Simulation summary

According to r²SCAN+rVV10, a surface Ru atom (bonded to 9 Ru, and to Cl of the adsorbate; 1.2 Å below the adsorbate-free surface's top heavy atom; one of 3 alike) beside reacted SiHCl3 (split into Cl2Si (on O and Ru), H (on Ru) and Cl (on Ru)) on Ru(0001), with a quarter layer of O in hcp hollows (2×2) (coverage 0.99 per nm²) (remark: other products may be lower) has a shortest Ru–Ru bond of 2.57 Å, a Ru-Ru bond length (max) of 2.74 Å and a substrate–adsorbate bond distance d(Ru–Cl) of 2.47 Å.